{"compound": "Cd6 S3 Se1 Te2", "space_group": "Pmm2", "method": "LDA", "volume [Å³/atom]": 27.8}
{"compound": "S4 Te1 Zn5", "space_group": "I-4m2", "method": "LDA", "volume [Å³/atom]": 20.3}
{"compound": "B2 N1 P1", "space_group": "P-6m2", "method": "GFN1-xTB (tight binding)", "remark": "doubtful: it relaxed to a cell whose proportions differ from the given one's by over 8%", "volume [Å³/atom]": 11.7}
{"compound": "MgZnAl4O8", "space_group": "Cm", "system": "+1.5% biaxial strain in the (001) plane", "method": "r2SCAN", "volume [Å³/atom]": 9.9}